DFT results

compound & symmetry & case & functional & remark & result \\
\hline
(110) surface of molybdenum with a 2×1 superstructure of oxygen in threefold hollows at half-monolayer coverage & - & Si atom (in F3Si; bonded to 3 F, and to O of the surface) of reacted SiF4 (split into F3Si (on O) and F (on Mo)), θ = 0.89 nm⁻² & PBEsol ΔSCF on r2SCAN+rVV10 geometries & not checked against measurements; other products may be lower & work-function-corrected Si 2p3/2 binding energy shift vs. Si with 4 bonded F neighbours in SiF$_4$ vapour (Φ of the adsorbate-free surface added) -2.66 eV \\
hcp Co & P63/mmc & Pd on Co's site & RPBE & - & local magnetic moment on the solute atom 0.3 Bohr magnetons; total magnetization change on defect formation -1.1 Bohr magnetons \\
an isolated pair of neutral O and Si atoms & - & lowest electronic state found, classical scattering by the repulsive part of the potential, by centre-of-mass energy & scalar-relativistic Hartree-Fock & not checked against measurements & momentum-transfer cross section at 100 eV 2.06 Å²; momentum-transfer cross section at 300 eV 1.07 Å²; momentum-transfer cross section at 1000 eV 0.444 Å²; momentum-transfer cross section at 3000 eV 0.175 Å² \\
the aqueous cleavage of the Ge-H bond of GeH2(SiH3)-H (a cluster model of SiGe) by F⁻ & - & 3 further explicit waters, etchant at 1 mol/L, direct path with no adduct & DLPNO-CCSD(T)/CBS//B3LYP-D4 plus ωB97M-V/SMD solvation & this method missed its lab check; ωB97M-V's barriers for Ge and SiGe are far above those from measured etch rates & Δ‡G at 25 °C (greatest increase from the reactants or any preceding local minimum) 194.8 kJ mol⁻¹; log10(k$_{Eyring}$/s⁻¹) per bond at 25 °C with 1 mol/L etchant -21.3 \\
RuI$_2$ on Al-terminated RuAl(100) & - & - & r2SCAN+rVV10//rev-vdW-DF2 & the same calculation in rev-vdW-DF2 missed its lab check & formation energy, ΔE$_{form}$, using solid Ru, HI gas and H$_2$ gas as references -2.55 eV \\
formation of Al(Cp)* and CH$_3$CH(CH$_2$)CH$_3$* from Al(CH$_3$CH(CH$_2$)CH$_3$)(Cp)* over the mixed Al/Sc-terminated (111) facet of Al$_3$Sc & - & - & r2SCAN+rVV10//rev-vdW-DF2 & the same calculation in rev-vdW-DF2 missed its lab check & E$_{TS}$ − E$_{IS}$, with the adsorbed reactant as initial state 0.65 eV \\
gas-phase dissociative electron attachment e⁻ + TaCl4(OiPr) → TaCl3(OiPr)⁻ + Cl & - & - & B2GP-PLYP-D3(BJ)//ωB97X-D3(BJ) & not checked against measurements & E$_{th}$ (thermochemical, 0 K) 2.61 eV \\
Cr(CO)$_6$-adsorbed hydroxylated m-ZrO$_2$ (-111) surface, 4.5 bridging OH groups/nm² & - & molecular adsorption, coverage 0.75 nm⁻² & RPBE-D3//r2SCAN+rVV10 & not checked against measurements & adsorption energy E$_{ads}$ (negative = exothermic) -0.51 eV \\